crystal	space group	system	experiment	theory	remark	result
Sr$_4$Co$_6$O$_{13}$	Fmm2, no. 42	-	-	PBE+U	-	maximum spin magnetic moment on a single atom 2.950 Bohr magnetons
Ge$_4$SSe$_2$Te	Pm, no. 6	uniaxial strain ε = +1.5% along [001]	-	rev-vdW-DF2	-	cell length a 4.419 Å; unit-cell edge length b 3.927 Å; unit cell dimension c 11.23 Å; ρ$_{calc}$ 5.180 g/cm^3; mean nearest-neighbor separation 2.560 Å; distance from sulfur to the closest atom in its first coordination shell 2.410 Å
SnSSe	-	two-dimensional crystal	-	PBE+rVV10L	doubtful	electron affinity 5.4 eV
B2 HfRu	-	-	-	r²SCAN	-	density of states within about 0.2 eV of the Fermi energy 0.175 states/eV per atom; average electron speed at the Fermi level 6.980 10⁵ m/s
PbSbAsO$_6$	P312, no. 149	-	-	PET-MAD-S 1.6 (machine-learned potential)	-	mean atomic volume 14 Å³ per atom
gold monoiodide	P4$_2$/ncm, no. 138	-	-	LDA	-	calculated band gap 1.2 eV
Zn6SSe5	P3m1	-	-	PBEsol	-	E$_{form}$ -0.7 eV/atom
GeInSbTe$_4$	-	two-dimensional crystal	-	rSCAN	doubtful	E$_{vac}$ − E$_{VBM}$ 5.4 eV
Pb$_3$SnTi$_2$O$_9$	Cmm2, no. 35	-	-	PBEsol	-	effective mass of electrons 0.78 m₀
lead zirconium oxide	Pnma, no. 62	-	-	r²SCAN	doubtful: it includes the strain energy of another functional's geometry	E$_{form}$ -2.8 eV/atom
HfZrN$_2$	P$\bar{6}$m2, no. 187	-	-	PBEsol	-	density of states within about 0.2 eV of the Fermi energy 0.259 states/eV per atom; average electron speed at the Fermi level 4.816 10⁵ m/s
hcp aluminium	-	pressure: 4.5 GPa	Al (phase not stated) at ambient pressure: density = 2.7 g/cm³ (4.2 K, 99.7% purity)	r²SCAN	-	cell length a 2.778 Å; unit cell dimension c 4.561 Å; ρ$_{calc}$ 2.939 g/cm^3; mean nearest-neighbor separation 2.778 Å; average distance from the Al site to its 12 nearest neighbors 2.783 Å